MgTiZn [P4/nmm], Cu on the Mg site (Cu_Mg), 1 in 8 | r²SCAN | energy of substitution: 0.1 eV
Y2Pd5Si2 [P4/mmm], Sn on the Si site (Sn_Si), 1 in 8 | PET-OMAD-S (machine-learned potential) | energy of substitution: 1.3 eV
SiGe [P-6m2], As substituting for Ge (site 1 of 3), 1 in 24 | PBEsol | energy of substitution: 0.3 eV
chalcopyrite CuInSe2 [I-42d], Sb substituting for Se, 1 in 16 | r2SCAN+D3(BJ)-ATM (remark: doubtful: it includes the strain energy of another functional's geometry) | energy of substitution: 1.5 eV
CaGe2O5 [P-1], W substituting for Ge (site 2 of 3), 1 in 12 | PBEsol | energy of substitution: 0.4 eV
Cd4Hg3SeTe6 [P1], Sb on the Te site (Sb_Te) (site 3 of 6), 1 in 12 | PBEsol | energy of substitution: 1.3 eV
Fe2Si3 [P-3m1], Ru substituting for Fe, 1 in 18 | LDA (remark: doubtful: it includes the strain energy of another functional's geometry) | energy of substitution: 0.6 eV
Ti8C5 [R-3m], Pt on the Ti site (Pt_Ti) (3-fold site), 1 in 16 | optB88-vdW (remark: doubtful: it includes the strain energy of another functional's geometry) | energy of substitution: 1.0 eV
chalcopyrite AgInS2 [I-42d], Si substituting for In, 1 in 8 | HSE06 (remark: doubtful: it includes the strain energy of another functional's geometry) | energy of substitution: 1.4 eV
BeTe [R-3m], Bi substituting for Te, 1 in 26 | rVV10 | energy of substitution: 1.9 eV
Al3B2P4As [Cm], In on the Al site (In_Al) (next to 1 As and 3 P), 1 in 21 | PBEsol (remark: doubtful: it relaxed to a cell whose proportions differ from the given one's by over 8%) | energy of substitution: 1.0 eV
Y10In3Te3 [P-62m], Se on the Te site (Se_Te), 1 in 6 | LDA (remark: doubtful: it includes the strain energy of another functional's geometry) | energy of substitution: -0.3 eV
chalcopyrite ZGP, Mg on the Zn site (Mg_Zn), 1 in 8 | PBEsol | energy of substitution: -0.1 eV
ZrNi4Ga [F-43m], Cd on the Ga site (Cd_Ga), 1 in 4 | LDA (remark: doubtful: it includes the strain energy of another functional's geometry) | energy of substitution: 0.4 eV
ZrPt6Sn [P4/mmm], Ga on the Sn site (Ga_Sn), 1 in 4 | HSE06 | energy of substitution: -0.3 eV
Ga2AsSb [P1], In on the Ga site (In_Ga) (site 8 of 8), 1 in 16 | PBEsol | energy of substitution: 0.3 eV
Mg2Rh5GaB2 [P4/mbm], In on the Ga site (In_Ga), 1 in 4 | PET-OMat-S (machine-learned potential) | energy of substitution: 1.1 eV
Ti2NbSi6 [C222], As on the Si site (As_Si) (14-fold site), 1 in 24 | HSE06 | energy of substitution: -0.2 eV
Ba3SrNb2O9 [P-3m1], Hf on the Nb site (Hf_Nb), 1 in 4 | PBEsol | energy of substitution: 0.9 eV
cubic perovskite BaMoO3 [Pm-3m], As on the O site (As_O), 1 in 24 | MS1 (remark: doubtful: it includes the strain energy of another functional's geometry) | energy of substitution: 6.9 eV
kesterite CZTSe, Si on the Cu site (Si_Cu) (site 1 of 2), 1 in 8 | PET-OMat-S (machine-learned potential) | energy of substitution: 1.8 eV
V2GaC [P63/mmc], Bi substituting for Ga, 1 in 8 | HSE06 | energy of substitution: 2.2 eV
Sc3PdAg3O8 [C2/m], Hg on the Ag site (Hg_Ag) (site 2 of 2), 1 in 6 | vdW-DF2 (remark: doubtful: it includes the strain energy of another functional's geometry) | energy of substitution: 0.0 eV
Sc2Pt4AlSi3 [P-4m2], In on the Si site (In_Si) (8-fold site), 1 in 12 | PBEsol | energy of substitution: 1.1 eV